Computed values

SnHfO4 (Cmmm), nitrogen incorporated on the oxygen sublattice (next to 1 Hf and 2 Sn), substitution level 1/16
functional: DFT-PBE
total spin magnetic moment of the cell: 1 μ_B
largest atomic spin magnetic moment: 0.967 μ_B